With rev-vdW-DF2, we obtain for (CH3)3CNH2 adsorbed on the (111) face of rhodium already covered with 1.9 cyclopentadienyl ligands per square nanometer (1.57 nm² cell) a shortest N–Rh bond length between adsorbate and surface of 2.18 angstrom, a d_max(C-C) within the adsorbate of 1.54 angstrom and a C–N bond length in the adsorbate of 1.50 angstrom.
With r²SCAN on r²SCAN+rVV10 geometries, we obtain for an F atom (bonded to Cl) of intact adsorbed ClF3 on bare monoclinic HfO2(-111) (coverage 0.76 per nm²) (remark: at best metastable, as a reacted form is lower; less sure, as electrons probably drifted into a level that the hole pulls down) a Bader charge of F with the core hole (hole charge included) of 0.09 e and a ΔN_Bader of the adsorbate (core-hole state minus ground state, overestimates charge transfer) of 0.48.
With optB88-vdW//rev-vdW-DF2, we obtain for CHC(ads) on C-precovered Ir(111) with an C areal density of 3.9 × 10^14 cm⁻² (1.03 nm² cell) (remark: the same calculation in rev-vdW-DF2 missed its lab check on clean surfaces; the layer rearranges into a higher form than its reference, and a lower one may exist; the search may have missed a lower arrangement of the layer) a formation energy with CH4(g) and H2(g) as reference states of 3.30 eV and a coverage-induced change in adsorption energy from the clean surface (positive if weaker) of 0.67 eV.
With r²SCAN+rVV10, we obtain for the removal of one surface atom as ZrBr4(g) on rearranged form of bare monoclinic ZrO2(001), after adsorbing 11.2 HBr per nm² (1.07 nm² cell) (remark: not checked against measurements; a rebuilt layer, which a real surface needn't reach; an upper bound) a removal energy at the easiest site found, with any ligands taken from the surface of 1.60 eV.
With LAK on r²SCAN geometries, we obtain for H-doped In2O3 (Ia-3, 4.8×10²⁰ cm⁻³, 1.04% of O sites substituted) (periodic array of neutral dopants, at the undoped r2SCAN lattice, no spin-orbit coupling) (remark: not checked against measurements) a VBM shift upon doping, with host-core alignment of -0.011 eV, an unfolded spectral weight of the valence band maximum of 97 %, a H character at the top of the valence band of 0.0 %, a doping-induced conduction band edge shift (aligned at the host cores) of 0.098 eV, a remaining spectral weight at the bottom of the conduction band of 96 % and a H share of the CB edge of 1.2 %.
Calculations on a Ga atom (bonded to 5 O; to 4 O without the defect; 3.45 Å from the defect) at an O vacancy holding two H (charge +2; as one H on metal and a hydroxyl; the missing O was bonded to 2 In and 1 Ga; nearest metals Ga at 1.9 Å, In at 2.3 Å, In at 2.4 Å, In at 3.4 Å and Ga at 3.5 Å) in non-crystalline In-Ga oxide of metal composition In:Ga = 1:2 with r2SCAN (remark: not checked against measurements; a learned potential made the glass; includes a lasting rearrangement of the glass; without the cell's charged background, about 0.2 eV higher per unit of positive charge; with the core hole its sign may differ) yield a Ga 1s XPS binding energy shift (initial-state approximation) referenced to the mean of all Ga sites in the defect-free film of -0.15 eV and an initial-state Ga 1s core-level shift (CLS) from the same atom's binding energy in the pristine structure of -0.19 eV.
Calculations on an O atom (bonded to 3 In and 1 Ga at 1.88 to 2.35 Å) in non-crystalline In-Ga oxide of metal composition In:Ga = 3:1 (defect-free, quenched sample 7) with r2SCAN (remark: such values missed their lab check; a learned potential made the glass) yield a ¹⁷O quadrupole coupling constant (C_Q) of 3.64 MHz and a η (EFG) of 0.33.
With r2SCAN, we obtain for diamond-structure Ge (Fd-3m) in which Mg replaces 0.781% of the atoms (N_Mg = 3.4×10²⁰ cm⁻³) (periodic array of neutral dopants, at the undoped r2SCAN lattice, no spin-orbit coupling, conduction band edge taken at L) (remark: not checked against measurements) a height of the zone-center valley above the bottom of the conduction band in the pure host of -0.062 eV, a doping shift ΔEΓ − ΔEc of the CB valley at Γ relative to the band edge of 0.003 eV, an energy separation of the Δ valley at 0.81 ΓX from the conduction band edge in the undoped material of 0.346 eV and a doping-induced shift of the conduction band valley at 0.81 of the way from Γ to X relative to the band edge of -0.005 eV.
With r2SCAN, we obtain for a Ga atom (bonded to 4 O at 1.80 to 1.89 Å) in non-crystalline Ga-Zn oxide of metal composition Ga:Zn = 5:1 (defect-free, quenched sample 6) (remark: such values missed their lab check; a learned potential made the glass; the sign means little, as η is near 1) a ⁷¹Ga quadrupole coupling constant (C_Q) of -15.4 MHz and a η (EFG) of 0.92.
Calculations on Pt on Si's site next to S on Si's site in diamond cubic Si (space group Fd-3m) (net spin 1 μB at charge -1 and 0 μB at charge -2, in a metastable form at charge -1) with r2SCAN (remark: it has rearranged away from the named sites; one charge is never the lowest (negative U)) yield a generalised configuration coordinate offset ΔQ between the -1 and -2 charge states of 2.46 amu^½ Å and a largest shift in atomic position between the relaxed -1 and -2 charge states of 0.13 angstrom.
With HSE06-D3(BJ)//r²SCAN+rVV10, we obtain for the etch step (*Ge)GeH3 + H2O(g) → *GeH + GeH3(OH)(g) (H2O breaking the last Ge-Ge back bond) on Ge(111):H (1 H per top Ge) (1.25 nm² cell) (remark: its k-points omit Γ, so the gap may be too wide) a theoretical Eg of the thin slab before reaction, surface states included of 1.82 eV, an E_HOMO − E_vac of the slab before reaction of -4.85 eV, a lowest unoccupied orbital energy of the initial slab on the absolute vacuum scale of -3.04 eV, a theoretical band gap of the thin slab at the transition state, including surface states of 1.77 eV, a theoretical gap between the highest occupied and lowest unoccupied levels of the thin slab, surface states included, after the step and loss of any gaseous product of 1.82 eV and a highest occupied energy level of the slab relative to vacuum after the reaction step and removal of any gaseous product of -4.87 eV.
Calculations on acid hydrolysis of the Si–O bond in the SiGe cluster model SiH(GeH3)2-OH by aqueous H3O⁺ (3 further explicit waters, etchant at 1 mol/L, associative path) with ωB97M-V/C-PCM//B3LYP-D4 (remark: this method missed its lab check; probably too high, as the hydronium must stay beside the bond) yield a ΔG‡ at 25 °C (maximum rise in G from the reactants or any prior minimum) of 52.6 kJ/mol and a log10 of the Eyring rate constant per bond (s⁻¹) at 25 °C and 1 M etchant of 3.6.
With r2SCAN, we obtain for an O atom (bonded to 2 In and 2 Zn; 3.36 Å from the defect) at interstitial H (charge -1; as a hydroxyl; nearest metals In at 2.2 Å, Zn at 2.3 Å, Zn at 2.3 Å, Zn at 2.5 Å and Zn at 2.8 Å) in non-crystalline In-Zn oxide of metal composition In:Zn = 1:1 (remark: not checked against measurements; a learned potential made the glass; it may ionize in a larger cell; metals trap two of the electrons, and in HSE06 such forms are almost never as stable as charge +1; without the cell's charged background, about 0.2 eV higher per unit of positive charge; with the core hole its sign may differ) an O 1s XPS binding energy shift (initial-state approximation) referenced to the mean of all O sites in the defect-free film of 0.28 eV and an initial-state O 1s core-level shift (CLS) from the same atom's binding energy in the pristine structure of -0.03 eV.
Calculations on Ga(CH3)3 adsorbed on the clean RuO2(110) surface (coverage 0.85 per nm², reacted: split into GaC2H6 (on O and Ru) and CH3 (on O), 1 Ga-C bond opened) with rev-vdW-DF2 (remark: the same calculation in r2SCAN+rVV10 missed its lab check; other products may be lower) yield an E_ads for reactive adsorption from the gas phase (negative if exothermic) of -2.68 eV.
With r2SCAN, we obtain for La migration by the vacancy mechanism in NbAl3 (space group I4/mmm) (on Al's site, paired with a vacancy of Al) a μ(La) at the transition state of 0 μ_B, a relaxation volume at the saddle point of 15.9 Å3, a shortest La–Nb separation in the transition-state geometry of 2.69 angstrom and a shortest La–Al separation in the transition-state geometry of 2.82 angstrom.
Calculations on the entrance-channel complex of the protolysis YCl3(g) + HN(CH3)2(g) → Y(N(CH3)2)Cl2(g) + HCl(g) (singlet) with ωB97M-V//ωB97X-D3(BJ) (remark: not checked against measurements) yield a H_rel (298 K, separated reactants as zero) of -163.0 kJ/mol.